formula, symmetry, functional, result, experiment
Zn8AuSb16F63, Cm, rev-vdW-DF2, density 4.89 g/cm³; energy above competing phases 39 meV/atom, -
hexagonal molybdenum monophosphide, -, r²SCAN, density 7.31 g/cm³; energy above competing phases -114 meV/atom; cohesive energy 5.22 eV/atom; states at Fermi level 0.37 per eV per atom, density 7.34 g/cm³